Q: What does DD-r2SCAN give for a nickel substitutional on lanthanum (NiLa) in hexagonal La2O3 (total spin moment of 2 μB in the -1 charge state and 1 μB in the -2 charge state, with a metastable structure in the -1 charge state) (remark: it has rearranged away from the named sites; such barriers missed their lab check, and real ones can be far lower)?
A: The classical barrier for electron capture at charge state -1 (configuration-coordinate diagram) is 0.11 eV and the non-radiative electron-capture barrier by Marcus theory, starting from charge state -1 is 0.12 eV.